With r²SCAN, we obtain for the (103) face of Ti2Pt2AlSb [P-4m2, tetragonal] (remark: may be polar) a surface energy σ of 1.8 J/m2.
Calculations on AgCuSiS3 [Cc, monoclinic] with HSE06 yield a calculated band-gap energy of 2.5 eV.
Calculations on BiIn2S4 [Imma, orthorhombic] with r²SCAN+rVV10 yield a magnetic moment of 0.0 μB/atom.
With r²SCAN+rVV10, we obtain for MnGeO4 [Pbcn, orthorhombic] a volumetric mass density of 5.85 g/cc, a decomposition energy (negative if stable) of 58 meV per atom and an atomization energy per atom of 5.06 eV atom⁻¹.
Calculations on CuZnBeSi4BN8 [Pmn2_1, orthorhombic] with HSE06 yield a calculated minimum direct energy gap of 4.56 eV, a volumetric mass density of 4.37 g/cc and a decomposition energy (negative if stable) of 139 meV per atom.
Calculations on the (107) face of La4ZnO4TeSe2 [I-4m2, tetragonal] with r²SCAN (remark: may be polar) yield a surface energy σ of 0.7 J/m2.
With r²SCAN, we obtain for Sc3O [P-3m1] a volume per atom of 19 Å³/atom.
With r²SCAN, we obtain for BaSr2Fe2N4 [Pnnm, orthorhombic] a volumetric mass density of 4.73 g/cc and an atomization energy per atom of 4.46 eV atom⁻¹.
With r²SCAN, we obtain for the (110) face of FeCuAl2 [Fm-3m, cubic] (slab: large) a ΔE_H* (r2SCAN) of -0.28 eV, a r2SCAN-calculated adsorption energy E_ads for CH3 of 0.84 eV and an atomic hydrogen adsorption energy minus CH3 adsorption energy from the r²SCAN meta-GGA of -1.12 eV.
With r²SCAN, we obtain for SrHf20Se12 [P2/m] a bulk modulus K of 103 GPa.
With r²SCAN, we obtain for GeIr2O6 [Pmma, orthorhombic] a shear modulus of 113 GPa and a Young's modulus of 298 GPa.
With r²SCAN, we obtain for the (211) face of Zr3Se [P4_2/n, tetragonal] a surface energy σ of 1.5 J/m2.
With r²SCAN, we obtain for the (100) face of Ni5Zn6Ga2 [I-43m, cubic] (no spin) a work function φ of 4.6 eV.
With r²SCAN, we obtain for Ti3AlSi5 [Cmcm] a volumetric mass density of 3.98 g/cc, a decomposition energy (negative if stable) of 8 meV per atom, an atomization energy per atom of 5.10 eV atom⁻¹ and a DOS(EF) of 0.24 per eV per atom.
Calculations on KMoO3F [P2_1/m, monoclinic] with DD-r²SCANH with spin-orbit coupling yield a calculated band-gap energy of 6.5 eV.
Calculations on Nb11VSi11B [Imm2, orthorhombic] with r²SCAN yield a formation energy of -0.6 eV atom⁻¹.
With r²SCAN, against HSE06's band edges, we obtain for the point defect Te_I in Li2CuI3 [Cmc2_1, orthorhombic] a donor depth below Ec of 4.00 eV, an acceptor CTL w.r.t. VBM of 1.61 eV, a depth ΔE of the deepest defect level from the closer of Ec and Ev of 1.61 eV, an acceptor-related emission peak energy of 2.21 eV and a classical capture barrier height in the configuration coordinate diagram of 4.04 eV.
With r²SCAN, we obtain for Ca4TiN4 [P-43n, cubic] (no spin) a volumetric mass density of 3.28 g/cc and an atomization energy per atom of 4.85 eV atom⁻¹.
With HSE06, we obtain for Cu2CdSiTe2S2 [C2, monoclinic] a calculated band-gap energy of 1.7 eV.
Calculations on SrO (strontium oxide) [P2_1/c, monoclinic] with r²SCAN yield a bulk modulus K of 79 GPa. Measurements on SrO (Fm-3m) find a bulk modulus of 91.2 GPa (adiabatic).
Calculations on In8Ga3AlAs12 [P1, triclinic] with HSE06 yield a calculated band-gap energy of 0.7 eV.
With r²SCAN+rVV10, we obtain for CsNi12Ge4Te8 [P-6m2, hexagonal] a shear modulus of 11 GPa and a Young's modulus of 29 GPa.
Calculations on Li4SrCu3F12 [Im-3] with r²SCAN yield a formation energy of -2.7 eV atom⁻¹.
Calculations on Ruddlesden-Popper Sr2ZrO4 [I4/mmm] with r²SCAN yield a volume per atom of 15 Å³/atom.